Calculated properties

crystal  system  method  remark  work function [eV]
ReSeTe  point defect Sb_Se (site 1 of 2) in a sheet, 1 in 12  DFT-HSE06  doubtful: the k-mesh, or the interpolation on it, may be too coarse  4.86